Simulation summary

We ran r2SCAN+U shifted to the HSE06 gap on trigonal NiPdNpO6 (P-31c, trigonal) and found that its n(0) is 2.66, its high-frequency dielectric constant is 7.09, its index of refraction at 589 nm is 2.91, its static electronic birefringence is 0.311, its 589 nm birefringence is 0.384 and its direct absorption onset at α = 1 μm⁻¹ is 2.53 eV.
When monoclinic CrNbO4 (C2/m, monoclinic) is calculated with r2SCAN+U shifted to the HSE06 gap, the n(0) is 2.15, the high-frequency dielectric constant is 4.60, the index of refraction at 589 nm is 2.21, the static electronic birefringence is 0.139, the 589 nm birefringence is 0.152 and the Abbe number is 26.
When trigonal Cs2ThBr6 (P-3m1, trigonal) is calculated with r2SCAN+rVV10 shifted to the HSE06 gap, the n(0) is 1.82, the high-frequency dielectric constant is 3.30, the index of refraction at 589 nm is 1.85, the static electronic birefringence is 0.017, the 589 nm birefringence is 0.019 and the Abbe number is 31.
When orthorhombic ZnVO3 (Cmcm, orthorhombic) is calculated with r2SCAN+U shifted to the HSE06 gap, the n(0) is 1.89, the high-frequency dielectric constant is 3.56, the index of refraction at 589 nm is 1.93, the static electronic birefringence is 0.180, the 589 nm birefringence is 0.191 and the Abbe number is 28.
When trigonal NaLiNbBr6 (P-31c, trigonal) is calculated with r2SCAN+rVV10 shifted to the HSE06 gap, the n(0) is 2.08, the high-frequency dielectric constant is 4.34, the index of refraction at 589 nm is 1.99, the static electronic birefringence is 0.067, the 589 nm birefringence is 0.175 and the direct absorption onset at α = 1 μm⁻¹ is 1.44 eV.
We ran r2SCAN+rVV10 shifted to the HSE06 gap on triclinic Be2(BO3)(OH)·H2O (P1, triclinic) and found that its n(0) is 1.53, its high-frequency dielectric constant is 2.35, its index of refraction at 589 nm is 1.54, its static electronic birefringence is 0.088, its 589 nm birefringence is 0.091 and its Abbe number is 92. In the lab, Be2(BO3)(OH)(H2O) (berborite) shows a refractive index of 1.58 (at 589 nm).
When trigonal Tl2Ni3PtS6 (P-3m1, trigonal) is calculated with r2SCAN shifted to the HSE06 gap, the n(0) is 3.33, the high-frequency dielectric constant is 11.1, the index of refraction at 589 nm is 4.56, the static electronic birefringence is 0.307, the 589 nm birefringence is 0.317 and the direct absorption onset at α = 1 μm⁻¹ is 1.98 eV.
When Co7Sb2O12 (C2) is calculated with r2SCAN+U shifted to the HSE06 gap, the n(0) is 2.01, the high-frequency dielectric constant is 4.02, the index of refraction at 589 nm is 2.06, the static electronic birefringence is 0.038, the 589 nm birefringence is 0.044 and the direct absorption onset at α = 1 μm⁻¹ is 3.39 eV.
When cubic Cs2RbWF6 (Fm-3m, cubic) is calculated with r2SCAN+U shifted to the HSE06 gap, the n(0) is 1.56, the high-frequency dielectric constant is 2.42, the index of refraction at 589 nm is 1.57, the Abbe number is 60, the direct absorption onset at α = 1 μm⁻¹ is 5.42 eV and the calculated excess of the optical onset over the energy gap is 2.66 eV.
We ran r2SCAN+rVV10 shifted to the HSE06 gap on orthorhombic ordered BaTe0.25S0.75 (Cmmm, orthorhombic) and found that its n(0) is 2.18, its high-frequency dielectric constant is 4.76, its index of refraction at 589 nm is 2.32, its static electronic birefringence is 0.005, its 589 nm birefringence is 0.014 and its direct absorption onset at α = 1 μm⁻¹ is 2.85 eV.
When trigonal Cs3NaBe2Cl8 (P-3m1, trigonal) is calculated with r2SCAN+rVV10 shifted to the HSE06 gap, the n(0) is 1.64, the high-frequency dielectric constant is 2.69, the index of refraction at 589 nm is 1.66, the static electronic birefringence is 0.009, the 589 nm birefringence is 0.009 and the Abbe number is 54.
When monoclinic YScNi2Sb2 (Pm, monoclinic) is calculated with r2SCAN shifted to the HSE06 gap+SOC, the n(0) is 4.13, the high-frequency dielectric constant is 17.0, the index of refraction at 589 nm is 4.34, the static electronic birefringence is 0.022, the 589 nm birefringence is 0.084 and the direct absorption onset at α = 1 μm⁻¹ is 1.18 eV.
When triclinic InSe3 (P1, triclinic) is calculated with r2SCAN+rVV10 shifted to the HSE06 gap, the n(0) is 2.84, the high-frequency dielectric constant is 8.04, the index of refraction at 589 nm is 3.31, the static electronic birefringence is 0.371, the 589 nm birefringence is 0.640 and the direct absorption onset at α = 1 μm⁻¹ is 1.68 eV.
We ran r2SCAN+rVV10 shifted to the HSE06 gap on monoclinic CrO3 (P2_1/c, monoclinic) and found that its n(0) is 2.14, its high-frequency dielectric constant is 4.59, its index of refraction at 589 nm is 2.25, its static electronic birefringence is 0.065, its 589 nm birefringence is 0.091 and its Abbe number is 13. Measurements on CrO3 (Ama2) find a refractive index of 1.874 (film, at 564 nm).
When orthorhombic KNa2LiBr4 (Cmcm, orthorhombic) is calculated with r2SCAN+rVV10 shifted to the HSE06 gap, the n(0) is 1.67, the high-frequency dielectric constant is 2.80, the index of refraction at 589 nm is 1.70, the static electronic birefringence is 0.002, the 589 nm birefringence is 0.001 and the Abbe number is 38.
When monoclinic SrY2Si3O10 (P2_1/m, monoclinic) is calculated with r2SCAN shifted to the HSE06 gap, the n(0) is 1.70, the high-frequency dielectric constant is 2.88, the index of refraction at 589 nm is 1.71, the static electronic birefringence is 0.024, the 589 nm birefringence is 0.025 and the Abbe number is 65.
We ran r2SCAN shifted to the HSE06 gap+SOC on hexagonal PbS (P6_3mc, hexagonal) and found that its n(0) is 3.56, its high-frequency dielectric constant is 12.7, its index of refraction at 589 nm is 4.30, its static electronic birefringence is 0.283, its 589 nm birefringence is 0.617 and its direct absorption onset at α = 1 μm⁻¹ is 0.59 eV. When PbS (Fm-3m) is measured, the refractive index is 3.9 (at 589 nm). When PbS (NaCl type, Fm-3m) is measured, the electronic permittivity is 17.2 (300 K).
When orthorhombic Cs2PbBr3Cl (Immm, orthorhombic) is calculated with r2SCAN+rVV10 shifted to the HSE06 gap, the n(0) is 1.86, the high-frequency dielectric constant is 3.48, the index of refraction at 589 nm is 1.96, the static electronic birefringence is 0.089, the 589 nm birefringence is 0.142 and the Abbe number is 10.
We ran r2SCAN+rVV10 shifted to the HSE06 gap on Rb2Na2ZrTe4 (C222) and found that its n(0) is 2.17, its high-frequency dielectric constant is 4.71, its index of refraction at 589 nm is 2.40, its static electronic birefringence is 0.111, its 589 nm birefringence is 0.168 and its direct absorption onset at α = 1 μm⁻¹ is 2.57 eV.
When Ba2TmMoO6 (I4/mmm) is calculated with r2SCAN+U shifted to the HSE06 gap, the n(0) is 2.19, the high-frequency dielectric constant is 4.79, the index of refraction at 589 nm is 2.28, the static electronic birefringence is 0.061, the 589 nm birefringence is 0.058 and the direct absorption onset at α = 1 μm⁻¹ is 3.09 eV.
When tetragonal LiCa2NpN4 (I4/mmm, tetragonal) is calculated with r2SCAN shifted to the HSE06 gap, the n(0) is 2.91, the high-frequency dielectric constant is 8.47, the index of refraction at 589 nm is 3.11, the static electronic birefringence is 0.451, the 589 nm birefringence is 0.467 and the direct absorption onset at α = 1 μm⁻¹ is 1.56 eV.
We ran r2SCAN+U shifted to the HSE06 gap on tetragonal CrOF3 (P4_1, tetragonal) and found that its n(0) is 1.83, its high-frequency dielectric constant is 3.33, its index of refraction at 589 nm is 1.87, its static electronic birefringence is 0.020, its 589 nm birefringence is 0.020 and its Abbe number is 26.
We ran r2SCAN shifted to the HSE06 gap on monoclinic Na4CeO4 (C2/m, monoclinic) and found that its n(0) is 1.77, its high-frequency dielectric constant is 3.15, its index of refraction at 589 nm is 1.83, its static electronic birefringence is 0.139, its 589 nm birefringence is 0.161 and its Abbe number is 19.
We ran r2SCAN shifted to the HSE06 gap on triclinic RhGeF6 (P-1, triclinic) and found that its n(0) is 1.59, its high-frequency dielectric constant is 2.52, its index of refraction at 589 nm is 1.61, its static electronic birefringence is 0.055, its 589 nm birefringence is 0.059 and its Abbe number is 32.
When monoclinic Na3Mg2CoO6 (C2/m, monoclinic) is calculated with r2SCAN+U shifted to the HSE06 gap, the n(0) is 2.33, the high-frequency dielectric constant is 5.43, the index of refraction at 589 nm is 2.90, the static electronic birefringence is 0.300, the 589 nm birefringence is 0.735 and the direct absorption onset at α = 1 μm⁻¹ is 2.17 eV.
We ran r2SCAN+rVV10 shifted to the HSE06 gap on orthorhombic BaH2Cl4 (Fddd, orthorhombic) and found that its n(0) is 1.68, its high-frequency dielectric constant is 2.83, its index of refraction at 589 nm is 1.71, its static electronic birefringence is 0.141, its 589 nm birefringence is 0.151 and its Abbe number is 44.
When Rb2LiBS3 (C2) is calculated with r2SCAN+rVV10 shifted to the HSE06 gap, the n(0) is 1.88, the high-frequency dielectric constant is 3.54, the index of refraction at 589 nm is 1.94, the static electronic birefringence is 0.160, the 589 nm birefringence is 0.185 and the Abbe number is 22.
We ran r2SCAN shifted to the HSE06 gap on monoclinic NpNbO4 (C2/c, monoclinic) and found that its n(0) is 2.50, its high-frequency dielectric constant is 6.26, its index of refraction at 589 nm is 2.70, its static electronic birefringence is 0.256, its 589 nm birefringence is 0.735 and its direct absorption onset at α = 1 μm⁻¹ is 1.76 eV.
When orthorhombic GdAlO3 (Imma, orthorhombic) is calculated with r2SCAN shifted to the HSE06 gap, the n(0) is 1.97, the high-frequency dielectric constant is 3.90, the index of refraction at 589 nm is 2.00, the static electronic birefringence is 0.049, the 589 nm birefringence is 0.052 and the Abbe number is 53.
We ran r2SCAN shifted to the HSE06 gap+SOC on tetragonal Ac3O4At (P4/mmm, tetragonal) and found that its n(0) is 2.10, its high-frequency dielectric constant is 4.41, its index of refraction at 589 nm is 2.18, its static electronic birefringence is 0.079, its 589 nm birefringence is 0.107 and its Abbe number is 19.
We ran r2SCAN+rVV10 shifted to the HSE06 gap on tetragonal Ac2ONI (I-4m2, tetragonal) and found that its n(0) is 2.27, its high-frequency dielectric constant is 5.16, its index of refraction at 589 nm is 2.39, its static electronic birefringence is 0.073, its 589 nm birefringence is 0.095 and its direct absorption onset at α = 1 μm⁻¹ is 2.52 eV.
When tetragonal Na4OBr2 (I4/mmm, tetragonal) is calculated with r2SCAN shifted to the HSE06 gap, the n(0) is 1.66, the high-frequency dielectric constant is 2.76, the index of refraction at 589 nm is 1.70, the static electronic birefringence is 0.001, the 589 nm birefringence is 0.000 and the Abbe number is 25.